First-principles data

Compound, System, Functional, Bader atomic charge Q(In) of the reacting atom in the transition-state structure [e], Bader atomic charge Q(C) of the reacting atom in the transition-state structure [e]
otherwise unpassivated InSb(110) surface, "reaction H2(g) + CH3* → H* + CH4(g) (exchange with a surface group; the molecule's H atom bonds to the surface group's C atom, and the rest of the molecule stays on the surface) at a surface In atom, adjacent Sb-H group, surface supercell of 1.80 nm²", r²SCAN+rVV10, 0.70, -0.39